First-principles data

formula	symmetry	case	method	remark	result
alpha-Al₂O₃	R3̄c	Ga-vacancy pair (GaAl–VO), lowest formation energy configuration for each q	DD-r²SCAN	not checked against measurements	lowest principal elastic dipole moment at charge 0 (positive sign: defect expands the lattice) -2.4 eV; intermediate principal elastic dipole component, charge 0 (sign convention: positive = expansive) 2.2 eV; largest principal value of the elastic dipole tensor in charge state 0 (positive for lattice expansion) 5.6 eV
monoclinic HfO₂	-	Al-Si pair (AlHf–SiHf), lowest formation energy configuration for each q	DFT (r2SCAN)	not checked against measurements	lowest eigenvalue of the elastic dipole tensor in charge state -1, with the Fermi level at the VBM (positive for lattice expansion) -20.1 eV; middle of the three eigenvalues of the elastic dipole P, charge state q = -1, Fermi level pinned at the VBM, P > 0 for expansion -6.9 eV; P_1 in the -1 charge state for E_F = E_v (elastic dipole principal values ordered P_1 ≥ P_2 ≥ P_3, positive for dilatation of the crystal) 5.3 eV
4H-SiC	-	Mg-H pair (Mg_Si–Hᵢ), lowest formation energy configuration for each q	hybrid DFT (HSE06)	not checked against measurements	lowest eigenvalue of the elastic dipole tensor in charge state +1, with the Fermi level at the VBM (positive for lattice expansion) 8.4 eV; middle of the three eigenvalues of the elastic dipole P, charge state q = +1, Fermi level pinned at the VBM, P > 0 for expansion 15.2 eV; P_1 in the +1 charge state for E_F = E_v (elastic dipole principal values ordered P_1 ≥ P_2 ≥ P_3, positive for dilatation of the crystal) 16.1 eV
hexagonal GaN	-	B-In pair (BGa–InGa), lowest formation energy configuration for each q	DFT (r2SCAN)	not checked against measurements	lowest principal elastic dipole moment at charge 0 (positive sign: defect expands the lattice) -8.0 eV; intermediate principal elastic dipole component, charge 0 (sign convention: positive = expansive) -7.4 eV; largest principal value of the elastic dipole tensor in charge state 0 (positive for lattice expansion) -6.2 eV
sphalerite ZnSe	-	missing Zn atom (VZn), lowest formation energy configuration for each q	HSEsol	not checked against measurements	lowest eigenvalue of the elastic dipole tensor in charge state -1, with the Fermi level at the VBM (positive for lattice expansion) -8.8 eV; middle of the three eigenvalues of the elastic dipole P, charge state q = -1, Fermi level pinned at the VBM, P > 0 for expansion -4.0 eV; P_1 in the -1 charge state for E_F = E_v (elastic dipole principal values ordered P_1 ≥ P_2 ≥ P_3, positive for dilatation of the crystal) -4.0 eV
diamond-cubic Ge	-	Rh at a substitutional site (RhGe), lowest formation energy configuration for each q	DD-r²SCAN	-	lowest principal elastic dipole moment at charge 0 (positive sign: defect expands the lattice) -4.9 eV; intermediate principal elastic dipole component, charge 0 (sign convention: positive = expansive) -3.8 eV; largest principal value of the elastic dipole tensor in charge state 0 (positive for lattice expansion) 3.5 eV
CuAu-I ordered InGaAs2	P-4m2	Pt on Ga's site, an ordered alloy, in its lowest form at each charge	DD-r²SCAN	not checked against measurements	lowest principal elastic dipole moment at charge 0 (positive sign: defect expands the lattice) -6.2 eV; intermediate principal elastic dipole component, charge 0 (sign convention: positive = expansive) -2.0 eV; largest principal value of the elastic dipole tensor in charge state 0 (positive for lattice expansion) 4.6 eV
zircon-type ZrSiO₄	-	N-N pair (NO–NO), lowest formation energy configuration for each q	hybrid DFT (HSE06)	the pair may not be bound; not checked against measurements	lowest eigenvalue of the elastic dipole tensor in charge state -2, with the Fermi level at the VBM (positive for lattice expansion) 9.0 eV; middle of the three eigenvalues of the elastic dipole P, charge state q = -2, Fermi level pinned at the VBM, P > 0 for expansion 9.8 eV; P_1 in the -2 charge state for E_F = E_v (elastic dipole principal values ordered P_1 ≥ P_2 ≥ P_3, positive for dilatation of the crystal) 15.6 eV
β-Ga2O3	C2/m	Ca on Ga's site next to Li on Ga's site, in its lowest form at each charge	DD-r²SCAN	the supercell may bias an open shell's anisotropy; not checked against measurements	lowest eigenvalue of the elastic dipole tensor in charge state -2, with the Fermi level at the VBM (positive for lattice expansion) 10.0 eV; middle of the three eigenvalues of the elastic dipole P, charge state q = -2, Fermi level pinned at the VBM, P > 0 for expansion 16.0 eV; P_1 in the -2 charge state for E_F = E_v (elastic dipole principal values ordered P_1 ≥ P_2 ≥ P_3, positive for dilatation of the crystal) 20.6 eV
alpha-quartz SiO₂	-	B-Mg pair (BSi–MgSi), lowest formation energy configuration for each q	DFT (r2SCAN)	the supercell may bias an open shell's anisotropy; not checked against measurements	lowest principal elastic dipole moment at charge 0 (positive sign: defect expands the lattice) -7.4 eV; intermediate principal elastic dipole component, charge 0 (sign convention: positive = expansive) 0.7 eV; largest principal value of the elastic dipole tensor in charge state 0 (positive for lattice expansion) 7.1 eV
BN	F-43m	S on N's site next to S on N's site, in its lowest form at each charge	DFT (r2SCAN)	the pair may not be bound; not checked against measurements	lowest eigenvalue of the elastic dipole tensor in charge state +2, with the Fermi level at the VBM (positive for lattice expansion) 45.1 eV; middle of the three eigenvalues of the elastic dipole P, charge state q = +2, Fermi level pinned at the VBM, P > 0 for expansion 47.2 eV; P_1 in the +2 charge state for E_F = E_v (elastic dipole principal values ordered P_1 ≥ P_2 ≥ P_3, positive for dilatation of the crystal) 48.1 eV
bromellite (BeO)	-	Pd at an interstitial site (Pdᵢ), at the lowest point of the migration energy curve	DFT (PBEsol)	not checked against measurements	lowest principal elastic dipole moment at charge 0 (positive sign: defect expands the lattice) 24.0 eV; intermediate principal elastic dipole component, charge 0 (sign convention: positive = expansive) 29.7 eV; largest principal value of the elastic dipole tensor in charge state 0 (positive for lattice expansion) 38.0 eV
cubic diamond (C)	-	B-Ge pair (BC–GeC), lowest formation energy configuration for each q	DFT (r2SCAN)	-	lowest eigenvalue of the elastic dipole tensor in charge state +1, with the Fermi level at the VBM (positive for lattice expansion) 22.0 eV; middle of the three eigenvalues of the elastic dipole P, charge state q = +1, Fermi level pinned at the VBM, P > 0 for expansion 40.3 eV; P_1 in the +1 charge state for E_F = E_v (elastic dipole principal values ordered P_1 ≥ P_2 ≥ P_3, positive for dilatation of the crystal) 40.3 eV
zinc-blende ZnS	F-43m	Be on Zn's site next to a vacancy of Zn, in the lowest form on its migration path	DFT (r2SCAN)	not checked against measurements	lowest eigenvalue of the elastic dipole tensor in charge state -2, with the Fermi level at the VBM (positive for lattice expansion) -10.3 eV; middle of the three eigenvalues of the elastic dipole P, charge state q = -2, Fermi level pinned at the VBM, P > 0 for expansion -9.8 eV; P_1 in the -2 charge state for E_F = E_v (elastic dipole principal values ordered P_1 ≥ P_2 ≥ P_3, positive for dilatation of the crystal) -8.9 eV
rutile SnO₂	P4₂/mnm	Nb incorporated on the Sn sublattice (NbSn), lowest formation energy configuration for each q	hybrid DFT (HSE06)	not checked against measurements	lowest eigenvalue of the elastic dipole tensor in charge state +1, with the Fermi level at the VBM (positive for lattice expansion) -5.4 eV; middle of the three eigenvalues of the elastic dipole P, charge state q = +1, Fermi level pinned at the VBM, P > 0 for expansion -4.2 eV; P_1 in the +1 charge state for E_F = E_v (elastic dipole principal values ordered P_1 ≥ P_2 ≥ P_3, positive for dilatation of the crystal) -0.6 eV
MgO	Fm-3m	B on Mg's site next to Li on Mg's site, in its lowest form at each charge	DFT (r2SCAN)	not checked against measurements	lowest principal elastic dipole moment at charge 0 (positive sign: defect expands the lattice) -3.2 eV; intermediate principal elastic dipole component, charge 0 (sign convention: positive = expansive) -1.0 eV; largest principal value of the elastic dipole tensor in charge state 0 (positive for lattice expansion) 5.5 eV
cubic BAs	F-43m	Be on B's site next to C on As's site, in its lowest form at each charge	DFT (r2SCAN)	not checked against measurements	lowest principal elastic dipole moment at charge 0 (positive sign: defect expands the lattice) -13.4 eV; intermediate principal elastic dipole component, charge 0 (sign convention: positive = expansive) -6.5 eV; largest principal value of the elastic dipole tensor in charge state 0 (positive for lattice expansion) -6.5 eV
rhombohedral LaAlO₃	R3̄c	F-Sr pair (FO–SrLa), lowest formation energy configuration for each q	DFT (r2SCAN)	rough, as the host's stress is far from linear; depends on the cell's size; not checked against measurements	lowest principal elastic dipole moment at charge 0 (positive sign: defect expands the lattice) -5.5 eV; intermediate principal elastic dipole component, charge 0 (sign convention: positive = expansive) -4.1 eV; largest principal value of the elastic dipole tensor in charge state 0 (positive for lattice expansion) 12.0 eV
zinc-blende GaAs	F-43m	interstitial Pt, in its lowest form at each charge	DD-r²SCAN	-	lowest eigenvalue of the elastic dipole tensor in charge state +1, with the Fermi level at the VBM (positive for lattice expansion) 7.7 eV; middle of the three eigenvalues of the elastic dipole P, charge state q = +1, Fermi level pinned at the VBM, P > 0 for expansion 9.1 eV; P_1 in the +1 charge state for E_F = E_v (elastic dipole principal values ordered P_1 ≥ P_2 ≥ P_3, positive for dilatation of the crystal) 12.4 eV
HfZrO4	Pc	Mg on Hf's site next to a vacancy of O, an ordered alloy, in its lowest form at each charge	hybrid DFT (HSE06)	not checked against measurements	lowest principal elastic dipole moment at charge 0 (positive sign: defect expands the lattice) -5.6 eV; intermediate principal elastic dipole component, charge 0 (sign convention: positive = expansive) 2.2 eV; largest principal value of the elastic dipole tensor in charge state 0 (positive for lattice expansion) 4.9 eV
alpha-quartz GeO2	P3121	F on O's site next to a vacancy of O, in its lowest form at each charge	DFT (r2SCAN)	not checked against measurements	lowest eigenvalue of the elastic dipole tensor in charge state +1, with the Fermi level at the VBM (positive for lattice expansion) -4.3 eV; middle of the three eigenvalues of the elastic dipole P, charge state q = +1, Fermi level pinned at the VBM, P > 0 for expansion -4.0 eV; P_1 in the +1 charge state for E_F = E_v (elastic dipole principal values ordered P_1 ≥ P_2 ≥ P_3, positive for dilatation of the crystal) 1.3 eV
cubic Y₂O₃	Ia3̄	Au at an interstitial site (Auᵢ), at the lowest point of the migration energy curve	DFT (r2SCAN)	a rival form or path lies close; not checked against measurements	lowest eigenvalue of the elastic dipole tensor in charge state -1, with the Fermi level at the VBM (positive for lattice expansion) 12.4 eV; middle of the three eigenvalues of the elastic dipole P, charge state q = -1, Fermi level pinned at the VBM, P > 0 for expansion 25.4 eV; P_1 in the -1 charge state for E_F = E_v (elastic dipole principal values ordered P_1 ≥ P_2 ≥ P_3, positive for dilatation of the crystal) 28.5 eV
c-Si	-	Sb-vacancy complex (SbSi–VSi), lowest formation energy configuration for each q	DD-r²SCAN	the spin is unsure	lowest eigenvalue of the elastic dipole tensor in charge state +1, with the Fermi level at the VBM (positive for lattice expansion) -11.7 eV; middle of the three eigenvalues of the elastic dipole P, charge state q = +1, Fermi level pinned at the VBM, P > 0 for expansion -4.1 eV; P_1 in the +1 charge state for E_F = E_v (elastic dipole principal values ordered P_1 ≥ P_2 ≥ P_3, positive for dilatation of the crystal) 6.9 eV
cubic Sc₂O₃	-	Al-vacancy pair (AlSc–VO), lowest formation energy configuration for each q	DFT (r2SCAN)	not checked against measurements	lowest eigenvalue of the elastic dipole tensor in charge state +2, with the Fermi level at the VBM (positive for lattice expansion) -10.4 eV; middle of the three eigenvalues of the elastic dipole P, charge state q = +2, Fermi level pinned at the VBM, P > 0 for expansion -6.2 eV; P_1 in the +2 charge state for E_F = E_v (elastic dipole principal values ordered P_1 ≥ P_2 ≥ P_3, positive for dilatation of the crystal) -0.3 eV
monoclinic ZrO2	P21/c	Si on Zr's site next to Sr on Zr's site, in its lowest form at each charge	DFT (r2SCAN)	not checked against measurements	lowest eigenvalue of the elastic dipole tensor in charge state -2, with the Fermi level at the VBM (positive for lattice expansion) 15.6 eV; middle of the three eigenvalues of the elastic dipole P, charge state q = -2, Fermi level pinned at the VBM, P > 0 for expansion 22.3 eV; P_1 in the -2 charge state for E_F = E_v (elastic dipole principal values ordered P_1 ≥ P_2 ≥ P_3, positive for dilatation of the crystal) 30.8 eV
w-AlN	-	Be-vacancy pair (BeAl–VAl), lowest formation energy configuration for each q	hybrid DFT (HSE06)	the spin is unsure; not checked against measurements	lowest principal elastic dipole moment at charge 0 (positive sign: defect expands the lattice) 1.4 eV; intermediate principal elastic dipole component, charge 0 (sign convention: positive = expansive) 1.5 eV; largest principal value of the elastic dipole tensor in charge state 0 (positive for lattice expansion) 4.6 eV